Computed values

r²SCAN predicts that the La_Hf–H_i complex in monoclinic HfO2 in P2_1/c (net charge 0 e) (remark: such values missed their lab check, which had only other elements; the frozen core may make Hf's shifts 10 to 20% too large) has an initial-state Hf 4f core-level binding energy shift relative to the pristine crystal for an atom 2.6 Å from the defect center of 0.08 eV, an initial-state Hf 4f core-level binding energy shift relative to the pristine crystal for an atom 2.9 Å from the defect center of 0.20 eV, an initial-state Hf 4f core-level binding energy shift relative to the pristine crystal for an atom 3.2 Å from the defect center of -0.04 eV and an initial-state Hf 4f core-level binding energy shift relative to the pristine crystal for an atom 4.1 Å from the defect center of -0.06 eV.